First-principles data

Task: estimate the r2SCAN meta-GGA result for cubic Ti6GaSb (Pm-3).
Answer: D_calc 5.874 g/cm³, average nearest-neighbour interatomic distance 2.599 Å, unit cell dimension a 5.134 Å and average distance from the Ti site to its 14 nearest neighbors 2.983 Å

Task: estimate the r2SCAN meta-GGA result for trigonal Mg6Pd2Al (P-3m1).
Answer: volume per atom 18 Å³ per atom